compound  symmetry  case  theory  remark  result
SiF₃CH₃/Pt(111)  -  -  r²SCAN+rVV10//rev-vdW-DF2  the same calculation in rev-vdW-DF2 missed its lab check on binding energies  harmonic ΔG_ads at 200 °C, 10 Pa 0.69 eV; harmonic ΔG_ads at 300 °C, 10 Pa 0.91 eV; harmonic ΔG_ads at 400 °C, 10 Pa 1.13 eV
H-terminated Si(110) (one H per surface Si atom)  -  etch step (*Si)(*SiH)2SiCl + HF(g) → (*Si)(*SiH)SiClF + *SiH2 (HF breaking the Si-Si chain bond), computational cell spanning 1.25 nm² in the surface plane  transition-state theory on r²SCAN+rVV10  this method missed its lab check on barriers  common logarithm of the rate in s⁻¹ per empty site for crossing the barrier from the gas at 1 Torr and 25 °C -27.5; common logarithm of the rate in s⁻¹ per empty site for crossing the barrier from the gas at 1 Torr and 250 °C -14.5; common logarithm of the rate in s⁻¹ per empty site for crossing the barrier from the gas at 1 Torr and 600 °C -7.4; log base 10 of the per-second reaction rate constant of the adsorbed species at 25 °C -21.9; log base 10 of the per-second reaction rate constant of the adsorbed species at 250 °C -7.5
CH₃CH₂O on CH₃-precovered Ru(0001) (5.9 CH₃/nm²)  -  1.02 nm² of surface per periodic cell  rev-vdW-DF2  this method missed its lab check on clean surfaces  ΔEf (vs. CH₄(g), H₂O(g), H₂(g)) 1.05 eV; change in adsorption energy relative to the clean surface (positive = weaker binding) 0.35 eV
gas-phase dissociative ionization e⁻ + Co(iPr-amd)2 → Co(iPr-amd) + iPr-amd⁺ (rearranged) + 2 e⁻  -  iPr-amd: N,N'-diisopropylacetamidinato  ωB97M-V//ωB97X-D3(BJ)  not checked against measurements  thermodynamic threshold energy at 0 K 9.77 eV
OH⁻-mediated In–O bond scission in the In₂O₃ model cluster InCl₂(H₂O)-OIn(OH)₂(H₂O) in water  -  reactants plus 3 explicit H2O, etchant conc. 1 M, hydrolysis route  r²SCAN-D4/SMD//B3LYP-D4  this method missed its lab check; the metal has fewer neighbors than in many solids, so may react far more easily than its film; the metal may hold too few waters; ωB97M-V's barriers on metals are below measured ones; forms with a further bridge, which can be much lower, were left out  maximum Gibbs energy rise from the reactants or any minimum to a later transition state at 25 °C 27.2 kJ/mol; decadic logarithm of the Eyring–Polanyi rate per bond in s⁻¹ at 25 °C with etchant at 1 mol dm⁻³ 8.0
isolated Ag adatom on Au(100)  -  -  transition-state theory on PBEsol with r²SCAN+rVV10's prefactor  the same calculation in r2SCAN+rVV10 missed its lab check on barriers  hop frequency per pathway in the easiest direction at 25 °C 52 s⁻¹; hop frequency per pathway in the easiest direction at 100 °C 7400 s⁻¹; hop frequency per pathway in the easiest direction at 250 °C 2.1e+06 s⁻¹; hop frequency per pathway in the easiest direction at 400 °C 4.8e+07 s⁻¹
Ag at the coincidence boundary between Mo (110) and TiN (001)  -  one solute atom per 0.84 nm², with TiN strained -1.9% and -4.1% to fit a 12:10 surface-cell match at 26.2° rotation  r2SCAN  not checked against measurements; an idealized interface, with no sites tried inside the TiN  solute binding energy at the most stable site relative to a substitutional site in bulk Mo, negative if bound -1.10 eV
the gas-phase ion-pair formation e⁻ + RhCp(OH2) → RhCp⁻ + H2O⁺ + e⁻  -  -  CCSD(T)//ωB97X-D3(BJ)  not checked against measurements  thermodynamic threshold energy at 0 K 12.42 eV
IrSi  Pnma, #62  K diffusion by exchange with a vacancy, substitutional on the Si site, paired with a Si vacancy, b < a < c setting  r2SCAN  in the lowest pair an atom of Ir has filled the Si vacancy and left its own site empty  Bader charge of K in the lowest-energy configuration 0.66 e; magnetic moment of the potassium atom in the minimum-energy configuration 0 Bohr magnetons; ΔV_rel (ground state) 5.7 Å^3; d_min(K-Ir) in the lowest-energy configuration 2.73 Å; d_min(K-Si) in the lowest-energy configuration 3.08 Å
adsorbed Sn6 cluster on fully H-capped 4H-SiC(0001) (one Si–H bond per top-layer Si)  -  most stable configuration found, no reaction with the surface  PBEsol  the same calculation in r2SCAN+rVV10 missed its lab check; the program warned about an electronic state  average binding energy per atom of the supported cluster, free-atom reference (positive = bound) 2.93 eV
m-phase ZrO₂(010) film between TiN(001) contacts with 5.5 added oxygen atoms per square nanometer  -  Ti atom (bonded to 1 O at 2.05 Å and 5 N at 2.08 to 2.15 Å; bonded to the added O; 4.2 Å into the electrode from the electrode's other outer plane) at interstitial O (2.4 Å into the electrode from the electrode's outer plane) in a stack  LAK ΔSCF on r²SCAN geometries  atoms' shifts narrowly missed their lab check; one small model of the interface; includes a wider rearrangement of the stack; atoms move off their sites  Ti 2p core-level shift relative to the same atom in the defect-free structure 0.11 eV
amorphous indium gallium zinc oxide with an atomic ratio of In:Ga:Zn = 4:1:1  -  In atom (neighbours O at 2.07, 2.11, 2.18 and 2.21 Å; H at 1.98 Å; nearest metal In at 3.26 Å; 1.98 Å from the defect) at an O vacancy holding one H (charge -1; as H on metal; the missing O was bonded to 4 In; nearest metals In at 1.8 Å, In at 2.1 Å, In at 2.5 Å, In at 2.5 Å and Ga at 3.4 Å)  HSE06 ΔSCF on r²SCAN geometries  not checked against measurements; a learned potential made the glass; it may ionize in a larger cell; metals trap two of the electrons, and in HSE06 such forms are almost never as stable as charge +1; without the cell's charged background, about 0.2 eV higher per unit of positive charge  In 3d core-level binding energy shift relative to the In average in the defect-free film 0.26 eV